First-principles data

F-terminated m-HfO2(-111) (18.3 F nm⁻²), reaction Hf* + 4 F* + 2 CH3COOH(g) → Hf vacancy + HfF2(CH3COO)2(g) + 2 HF(g) at a top Hf atom (originally bonded to 6 F; already out on the surface, 6.3 Å from its lattice site), 1.31 nm² cell of a rebuilt version of the surface
functional: HSE06-D3(BJ)//r2SCAN+rVV10
remark: r2SCAN+rVV10 missed its lab check on which materials etch; the surface has many rebuilt forms, and lower ones may exist; the surface is metastable, as it has a lower form
net reaction energy per atom removed: 2.57 eV